First-principles data

Task: estimate the PET-OMAD-S (machine-learned potential) result for Pt2AgAu5 in I4/mmm (-2% uniaxial strain along [110]).
Answer: cell volume per atom 16 Å³ per atom

Task: estimate the GGA-PBEsol result for strontium lanthanum copper arsenide (SrLaCu$_2$As$_2$) in No. 164.
Answer: density of states within about 0.2 eV of the Fermi energy 0.348 states/eV per atom, Hill shear modulus 50.18 GPa, isotropic Young's modulus in the Voigt–Reuss–Hill (VRH) scheme 124.0 GPa, C11 169.6 GPa, C12 52.32 GPa and C13 41.63 GPa